Computed values

RbS2AtO8 [C2/m] by r2SCAN shifted to the HSE06 gap -> direct optical absorption onset E_onset at 1 μm⁻¹ 4.47 eV, calculated onset energy in excess of the band gap Eg 0.48 eV, direct optical absorption onset E_onset at 10 μm⁻¹ 4.61 eV, α_dir(589 nm) 0.00 per μm, ideal solar cell efficiency η (thickness L = 0.5 μm, direct absorption) 0.0 %
NpO2(CO3) [Imm2] by r2SCAN+rVV10 shifted to the HSE06 gap -> direct optical absorption onset E_onset at 1 μm⁻¹ 5.16 eV, calculated onset energy in excess of the band gap Eg 1.61 eV, direct optical absorption onset E_onset at 10 μm⁻¹ 5.32 eV, α_dir(589 nm) 0.00 per μm, ideal solar cell efficiency η (thickness L = 0.5 μm, direct absorption) 0.0 %
Li₄O₆SbSc [C2] by r2SCAN shifted to the HSE06 gap -> direct optical absorption onset E_onset at 1 μm⁻¹ 5.76 eV, calculated onset energy in excess of the band gap Eg 0.20 eV, direct optical absorption onset E_onset at 10 μm⁻¹ 6.20 eV, α_dir(589 nm) 0.00 per μm, ideal solar cell efficiency η (thickness L = 0.5 μm, direct absorption) 0.0 %
Cl₆OYb₄ [P6₃mc] by r2SCAN shifted to the HSE06 gap -> direct optical absorption onset E_onset at 1 μm⁻¹ 3.67 eV, calculated onset energy in excess of the band gap Eg 0.66 eV, direct optical absorption onset E_onset at 10 μm⁻¹ 3.80 eV, α_dir(589 nm) 0.00 per μm, ideal solar cell efficiency η (thickness L = 0.5 μm, direct absorption) 1.1 %
C₂H₃KN₁₀O₃ [P2₁/c] by r2SCAN+rVV10 shifted to the HSE06 gap -> direct optical absorption onset E_onset at 1 μm⁻¹ 4.38 eV, calculated onset energy in excess of the band gap Eg 0.07 eV, direct optical absorption onset E_onset at 10 μm⁻¹ 4.40 eV, α_dir(589 nm) 0.00 per μm, ideal solar cell efficiency η (thickness L = 0.5 μm, direct absorption) 0.0 %
CaCrF₆Li [P312] by r2SCAN+U shifted to the HSE06 gap -> direct optical absorption onset E_onset at 1 μm⁻¹ 6.14 eV, calculated onset energy in excess of the band gap Eg 0.16 eV, direct optical absorption onset E_onset at 10 μm⁻¹ 8.54 eV, α_dir(589 nm) 0.00 per μm, ideal solar cell efficiency η (thickness L = 0.5 μm, direct absorption) 0.0 %
LaO₈P₂V [C2/m] by r2SCAN+U shifted to the HSE06 gap -> direct optical absorption onset E_onset at 1 μm⁻¹ 3.50 eV, calculated onset energy in excess of the band gap Eg 0.26 eV, direct optical absorption onset E_onset at 10 μm⁻¹ 5.33 eV, α_dir(589 nm) 0.00 per μm, ideal solar cell efficiency η (thickness L = 0.5 μm, direct absorption) 0.6 %
CrGdO₆Te [P3̄1c] by r2SCAN+U shifted to the HSE06 gap -> direct optical absorption onset E_onset at 1 μm⁻¹ 4.71 eV, calculated onset energy in excess of the band gap Eg 0.20 eV, direct optical absorption onset E_onset at 10 μm⁻¹ 6.11 eV, α_dir(589 nm) 0.00 per μm, ideal solar cell efficiency η (thickness L = 0.5 μm, direct absorption) 0.0 %
C₈H₁₂CuN₆O₆ [P1̄] by r2SCAN+rVV10 shifted to the HSE06 gap -> direct optical absorption onset E_onset at 1 μm⁻¹ 3.52 eV, calculated onset energy in excess of the band gap Eg 0.33 eV, direct optical absorption onset E_onset at 10 μm⁻¹ 4.08 eV, α_dir(589 nm) 0.00 per μm, ideal solar cell efficiency η (thickness L = 0.5 μm, direct absorption) 1.1 %
delafossite AgCrO2 [R-3m] by r2SCAN+U shifted to the HSE06 gap -> direct optical absorption onset E_onset at 1 μm⁻¹ 3.76 eV, calculated onset energy in excess of the band gap Eg 0.62 eV, direct optical absorption onset E_onset at 10 μm⁻¹ 3.85 eV, α_dir(589 nm) 0.00 per μm, ideal solar cell efficiency η (thickness L = 0.5 μm, direct absorption) 0.3 %
CsI₄InRb₂ [P2/m] by r2SCAN+rVV10 shifted to the HSE06 gap -> direct optical absorption onset E_onset at 1 μm⁻¹ 3.77 eV, calculated onset energy in excess of the band gap Eg 0.06 eV, direct optical absorption onset E_onset at 10 μm⁻¹ 4.15 eV, α_dir(589 nm) 0.00 per μm, ideal solar cell efficiency η (thickness L = 0.5 μm, direct absorption) 0.3 %
Cs₂KO₄Re [I4̄] by r2SCAN shifted to the HSE06 gap -> direct optical absorption onset E_onset at 1 μm⁻¹ 3.18 eV, calculated onset energy in excess of the band gap Eg 0.24 eV, direct optical absorption onset E_onset at 10 μm⁻¹ 4.59 eV, α_dir(589 nm) 0.00 per μm, ideal solar cell efficiency η (thickness L = 0.5 μm, direct absorption) 2.4 %
C₃H₄N₄ [P2₁/c] by r2SCAN+rVV10 shifted to the HSE06 gap -> direct optical absorption onset E_onset at 1 μm⁻¹ 3.64 eV, calculated onset energy in excess of the band gap Eg 0.11 eV, direct optical absorption onset E_onset at 10 μm⁻¹ 3.99 eV, α_dir(589 nm) 0.00 per μm, ideal solar cell efficiency η (thickness L = 0.5 μm, direct absorption) 0.8 %
CrF₅Hg [C2/c] by r2SCAN+U shifted to the HSE06 gap -> direct optical absorption onset E_onset at 1 μm⁻¹ 4.42 eV, calculated onset energy in excess of the band gap Eg 0.51 eV, direct optical absorption onset E_onset at 10 μm⁻¹ 6.07 eV, α_dir(589 nm) 0.00 per μm, ideal solar cell efficiency η (thickness L = 0.5 μm, direct absorption) 0.0 %
Fr2PuO2Cl4 [C2/m] by r2SCAN+rVV10 shifted to the HSE06 gap -> direct optical absorption onset E_onset at 1 μm⁻¹ 2.95 eV, calculated onset energy in excess of the band gap Eg 0.17 eV, direct optical absorption onset E_onset at 10 μm⁻¹ 3.69 eV, α_dir(589 nm) 0.00 per μm, ideal solar cell efficiency η (thickness L = 0.5 μm, direct absorption) 3.3 %
AlBr₆Ir [C2] by r2SCAN+rVV10 shifted to the HSE06 gap -> direct optical absorption onset E_onset at 1 μm⁻¹ 3.41 eV, calculated onset energy in excess of the band gap Eg 0.20 eV, direct optical absorption onset E_onset at 10 μm⁻¹ 3.56 eV, α_dir(589 nm) 0.00 per μm, ideal solar cell efficiency η (thickness L = 0.5 μm, direct absorption) 1.7 %
Rb6AuBr2Cl3 [C2/m] by r2SCAN+rVV10 shifted to the HSE06 gap -> direct optical absorption onset E_onset at 1 μm⁻¹ 4.07 eV, calculated onset energy in excess of the band gap Eg 0.04 eV, direct optical absorption onset E_onset at 10 μm⁻¹ 4.07 eV, α_dir(589 nm) 0.00 per μm, ideal solar cell efficiency η (thickness L = 0.5 μm, direct absorption) 0.0 %
K3AgMgCl6 [R-3m] by r2SCAN+rVV10 shifted to the HSE06 gap -> direct optical absorption onset E_onset at 1 μm⁻¹ 6.09 eV, calculated onset energy in excess of the band gap Eg 1.22 eV, direct optical absorption onset E_onset at 10 μm⁻¹ 6.69 eV, α_dir(589 nm) 0.00 per μm, ideal solar cell efficiency η (thickness L = 0.5 μm, direct absorption) 0.0 %
AmC₂LiO₆ [C2/c] by r2SCAN shifted to the HSE06 gap -> direct optical absorption onset E_onset at 1 μm⁻¹ 3.50 eV, calculated onset energy in excess of the band gap Eg 0.12 eV, direct optical absorption onset E_onset at 10 μm⁻¹ 3.66 eV, α_dir(589 nm) 0.00 per μm, ideal solar cell efficiency η (thickness L = 0.5 μm, direct absorption) 1.3 %
C14H11NO4 [C2/c] by r2SCAN+rVV10 shifted to the HSE06 gap -> direct optical absorption onset E_onset at 1 μm⁻¹ 2.96 eV, calculated onset energy in excess of the band gap Eg 0.07 eV, direct optical absorption onset E_onset at 10 μm⁻¹ 3.09 eV, α_dir(589 nm) 0.00 per μm, ideal solar cell efficiency η (thickness L = 0.5 μm, direct absorption) 5.1 %
Mn₄Nb₂O₉ [Cc] by r2SCAN+U shifted to the HSE06 gap -> direct optical absorption onset E_onset at 1 μm⁻¹ 3.47 eV, calculated onset energy in excess of the band gap Eg 0.06 eV, direct optical absorption onset E_onset at 10 μm⁻¹ 3.70 eV, α_dir(589 nm) 0.00 per μm, ideal solar cell efficiency η (thickness L = 0.5 μm, direct absorption) 1.4 %
AgFO₉W₃ [Cc] by r2SCAN shifted to the HSE06 gap -> direct optical absorption onset E_onset at 1 μm⁻¹ 2.88 eV, calculated onset energy in excess of the band gap Eg 0.00 eV, direct optical absorption onset E_onset at 10 μm⁻¹ 2.95 eV, α_dir(589 nm) 0.00 per μm, ideal solar cell efficiency η (thickness L = 0.5 μm, direct absorption) 6.1 %
CoF₆NiSn [P312] by r2SCAN+U shifted to the HSE06 gap -> direct optical absorption onset E_onset at 1 μm⁻¹ 4.83 eV, calculated onset energy in excess of the band gap Eg 0.26 eV, direct optical absorption onset E_onset at 10 μm⁻¹ 5.24 eV, α_dir(589 nm) 0.00 per μm, ideal solar cell efficiency η (thickness L = 0.5 μm, direct absorption) 0.0 %
AlInS₄Zn [I4̄] by r2SCAN shifted to the HSE06 gap -> direct optical absorption onset E_onset at 1 μm⁻¹ 3.33 eV, calculated onset energy in excess of the band gap Eg 0.04 eV, direct optical absorption onset E_onset at 10 μm⁻¹ 4.10 eV, α_dir(589 nm) 0.00 per μm, ideal solar cell efficiency η (thickness L = 0.5 μm, direct absorption) 2.0 %